DFT results

Compound & Space group & Case & Functional & Remark & Work function [eV] \\
\hline
MgYPd$_{4}$Sn$_{2}$ & No. 166 & (11$\bar{2}$0) surface plane, 11.5 Å thin film & r²SCAN+D3(BJ)-ATM & - & 3.85 \\
VSn$_{4}$Se$_{10}$ & No. 12 & two-dimensional (2D) nanosheet, 2 layers thick & rVV10 & doubtful: the cells may differ in a second way, such as a distortion that only some of them made, so their differences needn't come from the stated change & 5.63 \\
Mo3Ru2Ni & P-6m2 & (11-20) surface, 8.2 Å film & DFT (PBEsol) & - & 4.23 \\
TaV$_{2}$N & No. 12 & (010) surface plane, 8.7 Å thin film & DFT-LDA & - & 4.31 \\
AuSnBi & P3m1 & (11-20) surface, 8.4 Å film & DFT (r2SCAN) & - & 4.31 \\
NbW$_{2}$Mo$_{4}$ & No. 69 & (110) surface plane, 5.1 Å thin film & DFT-LDA & - & 4.01 \\
Ba$_{2}$Pd$_{6}$SiAs & No. 166 & (11$\bar{2}$0) surface plane, 10.0 Å thin film & r²SCAN+SOC & - & 3.76 \\
ScHf$_{2}$Zn$_{9}$ & No. 12 & (100) surface plane, 8.4 Å thin film & DFT (r2SCAN) & - & 4.10 \\